Crystal  Symmetry  Theory  Density-of-states mass of conduction electrons [m₀]  CB effective density of states at 300 K [cm⁻³]  ΔE to next CB [eV]  Hole effective mass m_h* [m₀]  Effective hole mass for density of states calculations [m₀]  Effective density of states at the valence band edge at 300 K [cm⁻³]
DyTmCu2O4  P-3m1  r²SCAN  1.0  2.5e+19  0.62  3.4  14  1.2e+21